Calculated properties

[DFT-r2SCAN] CsY₂CuSe₄ (Cmcm, No. 63): D_calc = 5.23 g cm⁻³, energy relative to competing phases = 4 meV atom⁻¹, cohesive energy (E_coh) = 4.61 eV atom⁻¹